{"formula": "Mg₂SnTe₄Tl₂", "sg": "C2/m", "xc": "optB88-vdW", "electron effective mass m* [mₑ]": 0.19}
{"formula": "CsSeTl", "sg": "C2/m", "xc": "r2SCAN", "electron effective mass m* [mₑ]": 0.54}
{"formula": "InGa3S2Te4", "sg": "P1", "xc": "TASK", "electron effective mass m* [mₑ]": 0.38}
{"formula": "ordered Sc₀.₅Al₀.₅YN₂", "sg": "R-3m", "xc": "r2SCAN", "electron effective mass m* [mₑ]": 0.29}
{"formula": "Ti2Si3C5", "sg": "I-4m2", "xc": "LDA", "remark": "doubtful: the gap is so narrow that the bands may be inverted", "electron effective mass m* [mₑ]": 0.40}
{"formula": "cadmium orthogermanate", "sg": "I-42m", "xc": "AM05", "electron effective mass m* [mₑ]": 0.25, "measured": "Cd2GeO4 (amorphous): electron mass = 0.33 m_e"}
{"formula": "SSeTl", "sg": "P2₁/c", "xc": "revTPSS", "electron effective mass m* [mₑ]": 0.70}
{"formula": "Br₃F", "sg": "Cmc2₁", "xc": "r²SCAN+D3(BJ)", "electron effective mass m* [mₑ]": 0.68}
{"formula": "K2TlAsI6", "sg": "R3", "xc": "MS-PBEl", "electron effective mass m* [mₑ]": 0.36}
{"formula": "Al₂As₅B₂Ga", "sg": "R3m", "xc": "LDA", "remark": "doubtful: the gap is so narrow that the bands may be inverted", "electron effective mass m* [mₑ]": 0.23}
{"formula": "BaMgTe₂", "sg": "Cmcm", "xc": "r2SCAN", "electron effective mass m* [mₑ]": 0.41}
{"formula": "Br₅K₂P", "sg": "I4mm", "xc": "mBEEF", "electron effective mass m* [mₑ]": 0.62}
{"formula": "CsIrS2", "sg": "P-3m1", "xc": "r2SCAN", "electron effective mass m* [mₑ]": 0.62}
{"formula": "Ge₂H₃NaO₅", "sg": "P1", "xc": "PBEsol", "electron effective mass m* [mₑ]": 0.50}
{"formula": "CdCl₆In₂Pb", "sg": "R3", "xc": "r2SCAN", "electron effective mass m* [mₑ]": 0.47}
{"formula": "CsLiMgTe₂", "sg": "I-4m2", "xc": "r2SCAN", "electron effective mass m* [mₑ]": 0.39}
{"formula": "ordered NaLi₂P₀.₅Sb₀.₅", "sg": "Pmm2", "xc": "PBEsol", "electron effective mass m* [mₑ]": 0.29}
{"formula": "AlBiSe₃", "sg": "R3m", "xc": "r²SCAN+rVV10", "electron effective mass m* [mₑ]": 0.30}
{"formula": "ordered Rb₀.₅Na₀.₅ZnAs", "sg": "P-3m1", "xc": "r2SCAN", "electron effective mass m* [mₑ]": 0.09}
{"formula": "ordered Ga₀.₇₅Al₀.₂₅P₀.₅Sb₀.₅", "sg": "Cmm2", "xc": "PBEsol", "remark": "doubtful: the gap is so narrow that the bands may be inverted", "electron effective mass m* [mₑ]": 0.06}
{"formula": "AgAlP₂SSe₅", "sg": "P1", "xc": "LDA", "electron effective mass m* [mₑ]": 0.20}
{"formula": "Cs2SnCl4IBr", "sg": "I4mm", "xc": "PBEsol", "electron effective mass m* [mₑ]": 0.42}
{"formula": "Hg₂Pb₃S₆Zn", "sg": "P3m1", "xc": "r2SCAN", "electron effective mass m* [mₑ]": 0.19}
{"formula": "CsRb3Co2O4", "sg": "Amm2", "xc": "r2SCAN", "electron effective mass m* [mₑ]": 4.36}
{"formula": "AlAuS₂", "sg": "Pccm", "xc": "mTASK", "electron effective mass m* [mₑ]": 0.36}
{"formula": "K2HSeI", "sg": "P21/m", "xc": "TM", "electron effective mass m* [mₑ]": 0.35}
{"formula": "KCaSb", "sg": "P4/nmm", "xc": "WC", "electron effective mass m* [mₑ]": 0.23}
{"formula": "ZnSiO3", "sg": "Amm2", "xc": "r2SCAN", "electron effective mass m* [mₑ]": 0.43}
{"formula": "BaAgBiSe3", "sg": "P21/m", "xc": "r2SCAN", "electron effective mass m* [mₑ]": 0.31}
{"formula": "BaSrTeBr2", "sg": "P2/m", "xc": "rVV10", "remark": "doubtful", "electron effective mass m* [mₑ]": 0.55}
{"formula": "HfO₃Sn", "sg": "R3m", "xc": "r2SCAN", "electron effective mass m* [mₑ]": 0.40}
{"formula": "KPo₂Y", "sg": "P6₃/mmc", "xc": "PBEsol", "electron effective mass m* [mₑ]": 0.46}